First-principles data

O-doped Σ7 (321)[-111] symmetric tilt grain boundary of bcc Mo, 1.08 solute atoms per nm²; RPBE (remark: the same calculation in r2SCAN missed its lab check); segregation energy from its most stable site in bulk Mo (negative if bound) (most stable site): -2.23 eV